We ran DFT-LDA on a N-for-S substitution (site 1 of 2) in rhombohedral In3Se2S2 [R3m] (substituted fraction x = 1/8) and found that its substitution energy E_sub is 1.15 eV.
When a Cl-for-Fe substitution (site 2 of 2) in hexagonal BaFeO3 (substituted fraction x = 1/6) is calculated with r2SCAN meta-GGA (remark: doubtful: it includes the strain energy of another functional's geometry), the substitution energy E_sub is 7.75 eV.
We ran HSE06 hybrid DFT on a Ga-for-Zn substitution in tetragonal BaZnSe2 [P42/m] (substituted fraction x = 1/8) and found that its substitution energy E_sub is 1.62 eV.
When a Cd-for-Ti substitution in B2 TiRu [Pm-3m] (substituted fraction x = 1/16) is calculated with HSE06 hybrid DFT (remark: doubtful: it includes the strain energy of another functional's geometry), the substitution energy E_sub is 2.35 eV.
When Ta substituting for Mn in PtMn [P4/mmm] (1 in 16) is calculated with r2SCAN meta-GGA, the substitution energy E_sub is 0.07 eV.
When a Sb-for-Se substitution (site 2 of 4) in orthorhombic InGa3Se4 [Pmm2] (substituted fraction x = 1/16) is calculated with N12 (remark: doubtful: it includes the strain energy of another functional's geometry), the substitution energy E_sub is 2.02 eV.
We ran PET-OMAD-S (machine-learned potential) on Pb substituting for Al in Rh2PtAl [I-4m2] (1 in 8) and found that its substitution energy E_sub is 2.56 eV.
We ran DFT (PBEsol) on Ga substituting for B in NaBH4 [P42/nmc] (1 in 8) and found that its substitution energy E_sub is 2.00 eV.